Computed values

triclinic Bi2MnS4 [P-1, triclinic]
functional: DFT (PBE)
average volume per atom: 24.4 Å3/atom

triclinic Li8Sb2O8(O2) [P-1, triclinic]
functional: DFT (r2SCAN)
average volume per atom: 9.4 Å3/atom

tetragonal Na3Fe4Sb4 [I4mm, tetragonal]
functional: DFT (r2SCAN)
average volume per atom: 23.9 Å3/atom

monoclinic Pb2MnVO6 [Cm, monoclinic]
functional: r²SCAN+U+rVV10
average volume per atom: 12.2 Å3/atom